We ran HISS on a single F-for-O substitution in amorphous-phase InGaZnO4 (O site, defect-free cell: d(O–Ga) = 1.85 Å, d(O–Zn) = 2.05 Å, d(O–In) = 2.16, 2.55 Å) (remark: a learned potential made the glass; not checked against measurements; one site in one model) and found that its Fermi level, counted upwards from the conduction band minimum, at which the ion takes two electrons and parts into a neutral O vacancy and a distant ion (charge +1) is 0.36 eV.